* Ni(acac)2 adsorbed on hydroxylated α-Al2O3(0001), with 15.3 bridging OH per nm², 0.73 intact molecules per nm²: HSE06-D3//r2SCAN+rVV10 (remark: not checked against measurements) adsorption energy (negative if bound) -1.86 eV
* atomic F adsorbed on Ru(0001) precovered with 3.9 CO per nm², 1.02 nm² cell: RPBE//rev-vdW-DF2 (remark: the same calculation in rev-vdW-DF2 missed its lab check on clean surfaces) adsorption energy E_ads (negative = bound) -3.72 eV, ΔE_ads relative to the clean surface (positive = weaker adsorption) 0.02 eV
* MoO2Cl2 on Si(111) terminated by one H atom per surface Si atom, 0.87 intact molecules per nm²: RPBE-D3//r2SCAN+rVV10 (remark: not checked against measurements; at best metastable, as a reacted form is lower in r2SCAN+rVV10) adsorption energy (negative if bound) -0.35 eV
* HNMe2 adsorbed on Si0.5Ge0.5(100)-(2×1), with one Cl on each dimer atom, 0.82 intact molecules per nm²: ωB97M-V//r2SCAN+rVV10 (remark: not checked against measurements; one random arrangement of the alloy; a bond of the surface opens) adsorption energy (negative if bound) -0.69 eV
* AlBr adsorbed on the Mo(110) surface: r2SCAN+rVV10//rev-vdW-DF2 (remark: the same calculation in rev-vdW-DF2 missed its lab check; some starts fell apart, so it may be short-lived) adsorption energy E_ads (negative = bound) -3.22 eV, reaction energy of formation from solid aluminum, gaseous HBr and gaseous H2 -2.47 eV
* SiMe3(NHSiMe3) adsorbed on α-cristobalite SiO2(101) with 2.4 OSiMe3 and 2.4 OH per nm², coverage 0.61 per nm², intact: r2SCAN+rVV10 (remark: not checked against measurements; one of several forms of this termination) adsorption energy (negative if bound) -0.51 eV
* MeOH adsorbed on hydroxylated monoclinic ZrO2(-111), with 4.5 bridging OH per nm², 0.75 intact molecules per nm²: HSE06-D3//r2SCAN+rVV10 (remark: not checked against measurements; a bond of the surface opens) adsorption energy (negative if bound) -1.39 eV
* TiCl4/β-Ga2O3(010) (clean surface), 0.73 intact molecules per nm²: RPBE-D3//r2SCAN+rVV10 (remark: not checked against measurements; partly dissociated, with a bond stretched by over 18%; the surface is metastable, as it has a lower form; a bond of the surface opens) adsorption energy (negative if bound) -2.73 eV
* WF6/NiAl(110), clean surface, 1.08 intact molecules per nm²: r2SCAN+rVV10 (remark: this method missed its lab check; partly dissociated, with a bond stretched by over 18%; at best metastable, as a reacted form is lower in r2SCAN+rVV10) adsorption energy (negative if bound) -1.78 eV
* NiCp2 adsorbed on hydroxylated monoclinic HfO2(-111), with 2.3 terminal OH and 2.3 bridging OH per nm², 0.76 intact molecules per nm²: r2SCAN+rVV10 (remark: not checked against measurements) adsorption energy (negative if bound) -0.92 eV
* CO2 adsorbate on NH2/NH-terminated β-Si3N4(0001) (6.0 NH2 nm⁻², 6.0 NH nm⁻²), 0.67 intact molecules per nm²: HSE06-D3//r2SCAN+rVV10 (remark: not checked against measurements) adsorption energy (negative if bound) -0.26 eV
* AlI3 on the Al/Sc-terminated (111) surface of Al3Sc: rev-vdW-DF2 (remark: this method missed its lab check) adsorption energy E_ads (negative = bound) -2.52 eV, reaction energy of formation from solid aluminum, gaseous HI and gaseous H2 -5.24 eV
* acetic acid adsorbed on fluorinated wurtzite ZnO(10-10), with 11.9 F per nm², 0.75 intact molecules per nm²: RPBE-D3//r2SCAN+rVV10 (remark: not checked against measurements; the surface is metastable, as it has a lower form) adsorption energy (negative if bound) -0.85 eV
* RhF6 on Si-terminated RhSi(011) in the MnP structure, indexed with b < a < c: r2SCAN+rVV10//rev-vdW-DF2 (remark: the same calculation in rev-vdW-DF2 missed its lab check) adsorption energy E_ads (negative = bound) -6.87 eV, reaction energy of formation from solid rhodium, gaseous HF and gaseous H2 0.44 eV
* atomic Cl adsorbed on Al/Rh-terminated RhAl(110): rev-vdW-DF2 (remark: this method missed its lab check) adsorption energy E_ads (negative = bound) -3.55 eV, ΔE_form (ref. HCl(g) and H2(g)) -1.27 eV
* HF adsorbed on hydroxylated anatase TiO2(001), with 4.7 terminal OH per nm², coverage 0.78 per nm², intact: RPBE-D3//r2SCAN+rVV10 (remark: not checked against measurements; the real surface's reconstruction is left out; at best metastable, as a reacted form is lower in r2SCAN+rVV10) adsorption energy (negative if bound) -0.57 eV